r2SCAN+rVV10 run on InP(100)/Al4CO4(010) stack finished: ideal work of separation = 1.27 J/m^2, d_min (film–substrate) = 2.17 Å, dipole-induced potential shift at the interface = 0.775 eV
r2SCAN+rVV10 run on P42/mnm ZnF2(100) on I-42d CuBSe2(101) finished: ideal work of separation = 0.434 J/m^2, d_min (film–substrate) = 2.04 Å, dipole-induced potential shift at the interface = 0.800 eV
r2SCAN+rVV10 run on KCl(100)/Si2CN4(100) stack finished: ideal work of separation = 0.554 J/m^2, d_min (film–substrate) = 2.21 Å, dipole-induced potential shift at the interface = -1.93 eV
r2SCAN+rVV10 run on LiCl(100)/ferroelectric orthorhombic HfO2(100) stack finished: ideal work of separation = 1.11 J/m^2, d_min (film–substrate) = 1.87 Å, dipole-induced potential shift at the interface = -0.961 eV
r2SCAN+rVV10 run on Fm-3m SrF2(111) on F-43m InP(111)A, fit 3 finished: ideal work of separation = 0.756 J/m^2, d_min (film–substrate) = 2.30 Å, dipole-induced potential shift at the interface = -0.817 eV
r2SCAN+rVV10 run on Li2ZrF6(20-21)/GeAsSe(001) stack finished: ideal work of separation = 0.129 J/m^2, d_min (film–substrate) = 2.86 Å, dipole-induced potential shift at the interface = -0.0685 eV
r2SCAN+rVV10 run on MgF2(100)/BaSi2O5(100) stack finished: ideal work of separation = 0.319 J/m^2, d_min (film–substrate) = 2.56 Å, dipole-induced potential shift at the interface = 1.04 eV
r2SCAN+rVV10 run on V3B4(001)/SnO2(110) stack (remark: this method failed a lab check: work of separation) finished: ideal work of separation = 3.07 J/m^2
r2SCAN+rVV10 run on Mo2N(001)/TaC(100) stack finished: ideal work of separation = 4.54 J/m^2, d_min (film–substrate) = 2.12 Å, work function of Mo2N minus that of TaC = -0.0754 eV
r2SCAN+rVV10 run on P42/mnm ZnF2(100) on P21/c Ca3WO6(010) finished: ideal work of separation = 1.73 J/m^2, d_min (film–substrate) = 1.89 Å, dipole-induced potential shift at the interface = 1.08 eV
r2SCAN+rVV10 run on Mg2GeO4(110)/BiScO3(010) stack finished: ideal work of separation = 2.86 J/m^2, d_min (film–substrate) = 1.77 Å
r2SCAN+rVV10 run on BaS(100)/TlSbTe2(10-14) stack finished: ideal work of separation = 0.607 J/m^2, d_min (film–substrate) = 3.07 Å, dipole-induced potential shift at the interface = -1.38 eV